Formula	Case	Functional	Remark	Core-level Cu 2p3/2 binding energy (from the Fermi level, calibrated to one measured line) [eV]	Core-level Cu 2p3/2 binding-energy shift (relative to the substrate's own line) [eV]	Initial-state part of the Cu 2p3/2 shift (relative to the substrate's own line) [eV]	Final-state (screening) part of the Cu 2p3/2 shift (relative to the substrate's own line) [eV]
clean Cu(111)	surface Cu atom (bonded to 9 Cu, and to Al of the adsorbate; level with the adsorbate-free surface's top heavy atom; one of 2 alike) beside the adsorbed product of the step AlCl3 → AlCl2* + Cl*, coverage 1.14 × 10¹⁴ cm⁻²	r2SCAN ΔSCF on r2SCAN+rVV10 geometries	its lab check passed, but had no case like this; the product may have lower forms	932.99	0.19	0.22	-0.03